Relaxed structures from a DFT study of N on As's site next to S on As's site in GaAs (F-43m)

They can include metastable forms, forms that only their symmetry keeps from distorting, and reference structures, such as a clean host or a free molecule. Many lattices were held, and may come from another functional. Learned potentials proposed many of the starting structures, and made any amorphous part.

A supercell with the defect (106 As, 108 Ga, 1 N and 1 S atoms, charge +1), relaxed in r2SCAN:
216
Lattice="0 0 -17.0037 17.0042 0 0 0 -17.0043 0" pbc="T T T"
Ga 2.836 -14.179 -16.999
Ga 8.495 -8.495 -16.999
Ga 14.179 -2.836 -16.999
As 1.415 -15.663 -15.669
As 1.416 -4.182 -15.68
As 4.182 -1.416 -15.68
As 15.663 -1.415 -15.669
As 7.082 -15.587 -15.587
As 12.76 -15.595 -15.595
As 4.249 -12.757 -15.587
As 9.919 -12.757 -15.592
As 15.594 -12.76 -15.595
As 1.416 -9.92 -15.588
As 7.081 -9.92 -15.592
As 12.757 -9.919 -15.592
As 4.231 -7.065 -15.611
As 9.92 -7.081 -15.592
As 15.587 -7.082 -15.587
As 7.065 -4.231 -15.611
As 12.757 -4.249 -15.587
As 9.92 -1.416 -15.588
Ga 2.826 -17.001 -14.189
Ga -0.001 -14.219 -14.219
Ga 5.666 -14.17 -14.169
Ga 11.341 -14.175 -14.173
Ga 2.832 -11.342 -14.172
Ga 8.504 -11.338 -14.17
Ga 14.175 -11.341 -14.173
Ga 0.003 -8.497 -14.173
Ga 5.67 -8.492 -14.181
Ga 11.338 -8.504 -14.17
Ga 8.492 -5.671 -14.181
Ga 14.17 -5.666 -14.169
Ga 2.836 -5.612 -14.214
Ga 5.612 -2.836 -14.214
Ga 11.342 -2.832 -14.172
Ga 17.001 -2.826 -14.189
Ga 8.498 -0.003 -14.173
Ga 14.218 0.001 -14.219
As 4.248 -15.594 -12.763
As 9.918 -15.592 -12.756
As 15.594 -15.594 -12.761
As 1.413 -12.783 -12.782
As 7.084 -12.754 -12.753
As 12.755 -12.755 -12.755
As 4.247 -9.912 -12.763
As 9.919 -9.919 -12.754
As 15.592 -9.918 -12.756
As 1.422 -7.053 -12.787
As 7.082 -7.082 -12.755
As 12.754 -7.084 -12.753
As 4.242 -4.242 -12.758
As 9.912 -4.247 -12.763
As 15.594 -4.248 -12.763
As 1.417 -1.417 -12.764
As 7.052 -1.422 -12.787
As 12.782 -1.413 -12.782
Ga 2.83 -14.177 -11.342
Ga 8.501 -14.174 -11.334
Ga 14.175 -14.175 -11.34
Ga 0.004 -11.348 -11.347
Ga 5.665 -11.334 -11.337
Ga 11.338 -11.338 -11.336
Ga 2.832 -8.488 -11.349
Ga 8.503 -8.503 -11.336
Ga 14.174 -8.502 -11.334
Ga 0.004 -5.661 -11.342
Ga 5.664 -5.664 -11.338
Ga 11.334 -5.665 -11.337
Ga 2.826 -2.826 -11.335
Ga 8.488 -2.832 -11.35
Ga 14.177 -2.83 -11.342
Ga 0.004 -0.004 -11.338
Ga 5.661 -0.004 -11.342
Ga 11.348 -0.004 -11.347
As 1.417 -15.59 -9.918
As 7.079 -15.594 -9.919
As 12.756 -15.591 -9.919
As 4.246 -12.757 -9.917
As 9.918 -12.755 -9.919
As 15.591 -12.756 -9.919
As 1.418 -9.917 -9.919
As 7.083 -9.919 -9.919
As 12.755 -9.919 -9.919
As 4.246 -7.081 -9.919
As 9.919 -7.083 -9.919
As 15.594 -7.079 -9.919
As 1.416 -4.248 -9.919
As 7.081 -4.246 -9.919
As 12.757 -4.246 -9.917
As 4.248 -1.416 -9.919
As 9.917 -1.418 -9.919
As 15.59 -1.417 -9.918
Ga 0.003 -14.174 -8.496
Ga 5.662 -14.181 -8.493
Ga 11.336 -14.174 -8.502
Ga 2.83 -11.346 -8.485
Ga 8.501 -11.339 -8.501
Ga 14.174 -11.336 -8.502
Ga 0.005 -8.488 -8.488
Ga 5.664 -8.503 -8.503
Ga 11.339 -8.501 -8.501
Ga 2.83 -5.664 -8.499
Ga 8.503 -5.664 -8.503
Ga 14.181 -5.662 -8.493
Ga 0.006 -2.828 -8.497
Ga 5.664 -2.83 -8.499
Ga 11.346 -2.83 -8.485
Ga 2.828 -0.006 -8.497
Ga 8.488 -0.005 -8.488
Ga 14.174 -0.003 -8.496
As 4.242 -15.605 -7.066
As 9.917 -15.592 -7.082
As 15.588 -15.588 -7.081
As 1.422 -12.784 -7.053
As 7.082 -12.757 -7.083
As 12.753 -12.753 -7.085
As 4.246 -9.913 -7.074
As 9.92 -9.92 -7.084
As 15.592 -9.917 -7.082
As 1.415 -7.051 -7.052
As 7.086 -7.086 -7.086
As 12.757 -7.082 -7.083
As 4.249 -4.249 -7.083
As 9.913 -4.246 -7.074
As 15.605 -4.242 -7.066
As 1.415 -1.415 -7.073
As 7.051 -1.416 -7.052
As 12.784 -1.422 -7.053
Ga 16.999 -16.999 -5.652
Ga 8.497 -14.176 -5.664
Ga 14.17 -14.17 -5.668
Ga 0.002 -11.341 -5.665
Ga 5.662 -11.344 -5.665
Ga 11.337 -11.337 -5.664
Ga 2.826 -8.49 -5.656
Ga 8.504 -8.505 -5.666
Ga 14.176 -8.497 -5.664
Ga 5.668 -5.668 -5.68
Ga 11.344 -5.662 -5.665
Ga 2.838 -2.838 -5.662
Ga 8.49 -2.826 -5.656
Ga 11.341 -0.002 -5.665
Ga 2.833 -14.224 -5.614
Ga 0.011 -5.621 -5.605
Ga 14.224 -2.832 -5.614
Ga 5.621 -0.011 -5.605
As 7.084 -9.924 -4.251
As 9.923 -7.084 -4.251
As 1.415 -15.668 -4.169
As 7.073 -15.596 -4.241
As 12.756 -15.589 -4.25
As 4.242 -12.762 -4.244
As 9.918 -12.758 -4.247
As 15.589 -12.756 -4.25
As 1.418 -9.918 -4.247
As 12.758 -9.918 -4.247
As 4.263 -7.07 -4.237
As 15.595 -7.073 -4.241
As 7.07 -4.263 -4.237
As 1.432 -4.153 -4.151
As 12.761 -4.242 -4.244
As 4.152 -1.432 -4.151
As 9.918 -1.419 -4.247
As 15.668 -1.415 -4.169
Ga 14.182 -17.001 -2.838
Ga 5.615 -14.218 -2.833
Ga 11.338 -14.178 -2.831
Ga 17.001 -14.182 -2.838
Ga 8.49 -11.352 -2.829
Ga 2.827 -11.343 -2.829
Ga 14.178 -11.338 -2.831
Ga 0.014 -8.49 -2.834
Ga 5.665 -8.516 -2.833
Ga 11.352 -8.49 -2.829
Ga 2.832 -5.659 -2.843
Ga 8.516 -5.665 -2.833
Ga 14.218 -5.615 -2.833
Ga 5.659 -2.832 -2.843
Ga 11.344 -2.827 -2.829
Ga 8.49 -0.014 -2.834
Ga 0.209 -2.609 -2.606
Ga 2.608 -0.209 -2.606
As 4.166 -15.662 -1.418
As 15.663 -15.663 -1.421
As 9.911 -15.597 -1.417
As 1.416 -12.763 -1.417
As 7.055 -12.785 -1.422
As 12.782 -12.782 -1.414
As 4.249 -9.925 -1.417
As 9.918 -9.918 -1.419
As 15.597 -9.911 -1.417
As 1.431 -7.061 -1.402
As 7.064 -7.064 -1.435
As 12.785 -7.055 -1.422
S 4.185 -4.185 -1.42
As 9.925 -4.249 -1.417
As 15.662 -4.167 -1.417
N 1.424 -1.424 -1.412
As 7.061 -1.431 -1.402
As 12.763 -1.416 -1.417
Ga 2.561 -2.562 -0.165
Ga 0.205 -0.205 -0.211
Ga 5.654 -16.981 -0.003
Ga 8.498 -14.174 -0.004
Ga 14.22 -14.22 0.001
Ga 0.005 -11.34 -0.007
Ga 5.666 -11.347 -0.001
Ga 11.349 -11.349 -0.002
Ga 2.828 -8.514 -0.007
Ga 14.174 -8.498 -0.004
Ga 5.656 -5.656 -0.001
Ga 11.347 -5.666 -0.001
Ga 16.981 -5.655 -0.002
Ga 8.514 -2.829 -0.007
Ga 11.34 -0.005 -0.007
